Computed values

Within DFT (PBEsol), PbSi8C in #160 (remark: doubtful) is found to have a DOS near E_F (about ±0.2 eV) of 0.230 states/eV per atom. Y2NiAl4Si2 (yttrium nickel aluminum silicide) in #139 was studied in PBEsol+DMFT, where its largest long-lived d-shell local moment in the paramagnetic state equals 0.000 Bohr magnetons, its highest instantaneous on-site magnetic moment of the d electrons equals 0.948 Bohr magnetons and its mass enhancement factor equals 1.012.